Calculated properties

bare TiN(100) facet, reaction SiH(NMe2)3 → SiH(NMe2)2* + NMe2* (dissociative adsorption), periodic surface cell, 1.16 nm²
functional: r2SCAN+rVV10
remark: its electronic state is in doubt
transition-state Bader charge of the reacting Ti atom: 1.96 e
transition-state Bader charge of the reacting Si atom: 3.05 e

a-TiO2 with a surface OH coverage of 4.1 per nm², reaction HfCp(OMe)3 → Hf(C5H5)(OMe)2* + OMe* (HfCp(OMe)3 = (cyclopentadienyl)trimethoxohafnium), simulation cell cross-section 1.46 nm²
functional: r2SCAN+rVV10
remark: one patch of a glass that a learned potential made; the saddle may be that of another motion
transition-state Bader charge of the reacting Ti atom: 2.34 e
transition-state Bader charge of the reacting Hf atom: 2.55 e